With ωB97M-V/SMD//B3LYP-D4, we obtain for the aqueous oxidation of the In-P bond of In(OH)2(H2O)-PH2 (a cluster model of InP) by H2O2 (3 further explicit waters, etchant at 1 mol/L, multistep oxidation) (remark: this method missed its lab check; includes the metal's uptake of water; the metal may hold too few waters) an electronic energy of the first intermediate relative to the separated reactants (with the bond whole and no new group other than water on the metal after the oxidant has split) of -399.6 kJ/mol, a ΔE_el(TS2, In–O formation) vs. separated reactants of -382.2 kJ mol⁻¹, an electronic energy of the second intermediate relative to the separated reactants (with the bond whole and a new group other than water on the metal after the oxidant has split) of -399.4 kJ/mol and an electronic energy of the third transition state relative to the separated reactants (In-O forms and 2 H transfers) of -345.4 kJ/mol. Calculations on the aqueous cleavage of the In-O bond of In(OH)2(H2O)-OZn(OH)(H2O)2 (a cluster model of an oxide of In, Ga, Zn or Sn, such as IGZO or ITO) by F⁻ (3 further explicit waters, etchant at 1 mol/L, a path on which the metal first binds the new group) with ωB97M-V/SMD//B3LYP-D4 (remark: this method missed its lab check; includes the metal's uptake of water; the metal may hold too few waters; forms with a further bridge, which can be much lower, were left out) yield an electronic energy of the first intermediate (bond intact, new non-water ligand on the metal) relative to the separated reactants of -84.2 kJ mol⁻¹, an electronic energy of TS2 (2 H transfers) relative to the separated reactants of -37.3 kJ mol⁻¹, an electronic energy ΔE of intermediate 2 measured from the isolated reactants, with the bond retained and a new non-aqua ligand on the metal of -56.8 kJ mol⁻¹ and an electronic energy of TS3 (In-O bond cleavage) relative to the separated reactants of -47.5 kJ mol⁻¹.